Calculated properties

Q: What does PBEsol+DMFT give for Co2PtNi3 (010) (Amm2) (3.9-Å-thick slab)?
A: The largest screened d-shell local moment in the paramagnetic phase is 1.858 μ_B and the largest equal-time local magnetic moment of any d shell is 1.970 μ_B.

Task: estimate the rVV10 result for Ge-site W (WGe) in chalcopyrite-type zinc germanium phosphide (1 of 10 replaced) (remark: doubtful: it includes the strain energy of another functional's geometry).
Answer: substitution energy E_sub 1.70 eV

Q: What does SevenNet-0+D3(BJ) (machine-learned potential) give for a neutral Sb-on-Ga antisite defect (SbGa) (next to 2 P and 2 Sb) in InGaPSb (Pmm2) (32-atom supercell, referenced to the pure elements)?
A: The formation enthalpy is 1.00 eV.

Q: What does DFT-HSE06 give for Al4PAsSb2 (11-20) (P3m1) (8.3-Å-thick slab)?
A: The theoretical direct band gap is 1.834 eV.

Q: What does DFT-HSE06 give for the (100) surface of LaS2 (Pnma) (12.1 Å film)?
A: The IP is 4.63 eV.

Q: What does DFT-r2SCAN give for Te substituting for S (site 3 of 5) in Mg2Pb4S5Se (Pmm2) (1 in 20)?
A: The theoretical max. energy gap near EF is 0.869 eV and the theoretical energy gap between occupied and unoccupied states is 0.869 eV.

Task: estimate the optPBE-vdW result for La6IrTe2 (P31m).
Answer: electronic DOS in a window of about ±0.4 eV centered on the Fermi energy 1.104 states/eV per atom

Task: estimate the DFT-HSE06 result for Nb5Pd4As4 (110) (I4/m) (14.8-Å-thick slab).
Answer: electronic DOS in a window of about ±0.2 eV centered on the Fermi energy 0.342 states/eV per atom

Task: estimate the SevenNet-l3i5 (machine-learned potential) result for Pd substituting for Ni in CoPt9Ni2 (P4/mmm) (1 in 8).
Answer: substitution energy E_sub 0.21 eV

Q: What does DFT-HSE06 give for orthorhombic TlO4Cl (001) (11.2-Å-thick slab)?
A: The E_surf is 0.07 J/m^2.

Task: estimate the r²SCAN+D3(BJ)-ATM result for a neutral Ti vacancy defect (VTi) in Ti2Pt9Zn (P4/mmm) (24-atom supercell, referenced to the pure elements).
Answer: formation enthalpy 4.68 eV

Task: estimate the DFT-PBEsol result for S-site Br (BrS) (5-fold site) in SrCuInS3 (Cmcm) (1 of 18 replaced).
Answer: substitution energy E_sub 0.08 eV

Q: What does r²SCAN+D3(BJ) give for HgHI (P1)?
A: The mean atomic volume is 30.1 Å^3/atom.

Task: estimate the DFT-r2SCAN result for C-site B (BC) (site 1 of 4) in Ge11SiC4 (Pm) (1 of 8 replaced).
Answer: unit cell dimension a 8.557 Å, lattice constant b 3.534 Å, c lattice constant 8.804 Å, mean dopant–neighbour distance over the 4 closest atoms 2.085 Å and ΔV_atom/V_atom 0.470 %

Q: What does DFT-HSE06 give for TaNb2Ru3GeSi2 (Amm2) (remark: doubtful: it includes the strain energy of another functional's geometry)?
A: The formation energy per atom is -0.70 eV/atom.

Q: What does r²SCAN+SOC give for Ti-site Mo (MoTi) in D022 titanium trialuminide (1 of 9 replaced)?
A: The electronic DOS in a window of about ±0.4 eV centered on the Fermi energy is 0.378 states/eV per atom.